Simulation summary

TaLaBa2O6 (R-3, no. 148), Pd at the Ta position, site fraction 1/4 by DFT-PBEsol -> net magnetic moment of the simulation cell (spin only) 1 μB, highest spin magnetic moment among all atomic sites 0.292 μB
NaReF6 (Fm-3m), Mo substituting for Re, 1 in 4 by DFT-r2SCAN -> net magnetic moment of the simulation cell (spin only) 7 μB
MoOCl3 (P21/c), neutral Cl vacancy (site 2 of 3), 40-atom cell by r²SCAN+rVV10 -> net magnetic moment of the simulation cell (spin only) 7 μB, highest spin magnetic moment among all atomic sites 0.577 μB
AlPSSe3 (P1, no. 1), Br at the S position, site fraction 1/8 by r²SCAN+D4 -> net magnetic moment of the simulation cell (spin only) 1 μB, highest spin magnetic moment among all atomic sites 0.264 μB
Rb3MgH5 (I4/mcm), Sb substituting for Mg, 1 in 4 by WC -> net magnetic moment of the simulation cell (spin only) 1 μB, highest spin magnetic moment among all atomic sites 0.415 μB
Bi2Pb2S3Po2 (P-3m1, no. 164), neutral Po self-interstitial, 36-site supercell by r²SCAN+rVV10 (remark: doubtful) -> net magnetic moment of the simulation cell (spin only) 0.222 μB, highest spin magnetic moment among all atomic sites 0.081 μB
Al2Ca2O5 (Ima2, no. 46), Sb at the Ca position, site fraction 1/8 by DFT-PBEsol -> net magnetic moment of the simulation cell (spin only) 1 μB
Cd3Mg2Se5 (I-4m2, no. 119), Bi at the Se position (site 1 of 3), site fraction 1/25 by r²SCAN+rVV10 -> net magnetic moment of the simulation cell (spin only) 1 μB, highest spin magnetic moment among all atomic sites 0.292 μB